Calculated properties

Compound; Case; Theory; Remark; Result
missing gallium atom with added H near the interface of amorphous HfO2 on amorphous InGa3Zn2O8; distance from interface 1 into the amorphous InGa3Zn2O8: 3.0 Å; DFT-HSE06; "one site in one model; the glass itself may hold the carrier; the passivant doesn't stay bonded at the defect; includes a wider rearrangement of the stack; its depth differs with its charge; this method missed its lab check"; thermodynamic transition level ε(+1/-2) relative to the valence band maximum of amorphous InGa3Zn2O8 2.01 eV
interstitial H near the a-Al2O3/a-InGa3Zn2O8 interface; within amorphous InGa3Zn2O8, 6.4 Å off interface 1, attached to 1 O in charge state q = +1, to 2 Zn in charge state q = -1; DFT-HSE06; "one site in one model; one charge is only metastable; the glass itself may hold the carrier; this method missed its lab check"; "thermodynamic transition level ε(+1/-1) relative to the valence band maximum of amorphous InGa3Zn2O8 3.50 eV; Ec − E(+1/-1), amorphous InGa3Zn2O8 -0.64 eV; thermodynamic transition level ε(+1/-1) relative to the valence band maximum of amorphous Al2O3 3.28 eV; Ec − E(+1/-1), amorphous Al2O3 2.16 eV"